Calculated properties

| Compound | Symmetry | System | Theory | Remark | Result |
|---|---|---|---|---|---|
| CdAs2 | I4122, #98 | Sb substituting for As (Sb_As), 1/16 substitution | HSE | doubtful: it includes the strain energy of another functional's geometry | substitutional energy 0.23 eV |
| MgMn2O8 | P-3m1 | sheet, 2 layers | HSEsol | - | ionization potential (IP) 9.44 eV |
| Ta2Ru | P4/mmm, #123 | - | r²SCAN+SOC | - | mean density of states in a window of roughly ±0.2 eV centred on E_F 0.757 states/eV per atom |
| CsCaInBr6 | P312, #149 | (11-20)-oriented surface, 7.2 Å thick | r²SCAN+D4 | - | EA 4.13 eV |
| Hf3Zr2SSe9 | P3m1 | neutral Hf-on-Zr antisite (site 2 of 2), 45-atom cell | r²SCAN+D3(BJ)-ATM | - | calculated maximum gap around the Fermi energy 0.688 eV; calculated highest occupied to lowest unoccupied eigenvalue gap 0.688 eV |
| SiS2 | - | (010) film, about 12 Å thick, with Se for the outermost S | r²SCAN | - | ionization potential (IP) 6.51 eV |
| TiV3C2P2 | P3m1, #156 | - | r²SCAN | doubtful: the average over energy may be far from the value at the Fermi level itself, and can even change the other way | mean density of states in a window of roughly ±0.4 eV centred on E_F 0.376 states/eV per atom |
| YMnVSi2 | I-4m2 | neutral V vacancy, 25-atom cell, from the pure elements | SevenNet-0 (machine-learned potential) | - | formation energy E_f 1.31 eV |